DFT results

| Crystal | System | Functional | Remark | Formation energy (charge -1) [eV] |
|---|---|---|---|---|
| interstitial oxygen in amorphous indium gallium zinc oxide (In:Ga:Zn = 10:1:1) | at a site where it rests at charge 0 as a peroxide ion, with O bonded to In at 2.23 Å, In at 2.25 Å, and O bonded to Zn at 1.97 Å, In at 2.26 Å, In at 2.41 Å, Fermi level at the conduction band minimum, against ½O2 | hybrid DFT (HSE06) | a learned potential made the glass; not checked against measurements, and a related check on crystals missed; a single hole may be bound too weakly; one site in one model | 0.79 |